Computed values

When Bi2 Ni1 Zr4 (101) (space group I4/mcm, No. 140) (4.6 Å thick film) is calculated with DFT-PBEsol, the E_surf is 1.41 J/m2.
When a substitutional cadmium impurity at the calcium site in Ca6 Se8 Y1 (space group I4/mmm, No. 139) (1-in-12 replacement) is calculated with mBEEF (remark: doubtful: it includes the strain energy of another functional's geometry), the energy of substitution is 3.65 eV.
When a substitutional nitrogen impurity at the sulfur site in Cd1 Na2 S1 Te1 (space group P3m1, No. 156) (16.7% N doping) is calculated with DFT-r2SCAN, the lattice constant a is 4.560 angstrom, the length of lattice vector c is 7.200 angstrom, the doped-site bond distance d_avg, averaged over the 7 nearest neighbours is 2.729 angstrom and the change in average atomic volume is -1.654 %.
We ran DFT-r2SCAN on Ge2 La1 Pd1 Si1 (100) (space group I4mm, No. 107) (6.7 Å thick film) and found that its average nearest-neighbor distance is 2.603 angstrom, its height difference between the highest and lowest nuclei in the film is 4.739 angstrom and its closest atom–atom distance is 2.397 angstrom.